Simulation summary

Q: What does r²SCAN give for MnSr3N3 (space group P63/m) (wavelength: 800, thickness: 10)?
A: The polarization-dependent reflectance difference (800 nm) is 6 points.